{"formula": "orthorhombic LaN3", "sg": "Fmmm, #69", "xc": "GGA-PBE", "ΔEf [eV per atom]": -0.55}
{"formula": "orthorhombic trifluorosilanol", "sg": "C2221, #20", "xc": "r2SCAN meta-GGA", "ΔEf [eV per atom]": -2.71}
{"formula": "cubic MgPdCuGe", "sg": "F-43m, #216", "xc": "r2SCAN meta-GGA", "ΔEf [eV per atom]": -0.30}
{"formula": "orthorhombic Ca2BeAs2", "sg": "Ibam, #72", "xc": "r2SCAN meta-GGA", "ΔEf [eV per atom]": -1.13}